First-principles data

Calculations on TaNi (P4/nmm) (on the lattice of TaPd) with r2SCAN yield an electrical resistivity at 300 K of 26 micro-ohm cm.